| Formula | Case | Method | Remark | C 1s core ionization energy (relative to the vacuum level of the surface with no adsorbate, calibrated using one experimental peak) [eV] |
|---|---|---|---|---|
| SiO2(101) (α-cristobalite, OSiMe3: 2.4 nm⁻², OH: 2.4 nm⁻²) | surface C atom (bonded to 3 H, and to Si of the adsorbate; 0.8 Å below the adsorbate-free surface's top heavy atom) beside reacted SiF4 (split into CH3F3Si (with CH3 from the slab, with no bond to the surface) and F (on Si)), surface coverage 0.61 nm⁻² | PBEsol ΔSCF on r²SCAN+rVV10 geometries | its lab check passed, but had no case like this; one of several forms of this termination; other products may be lower | 289.57 |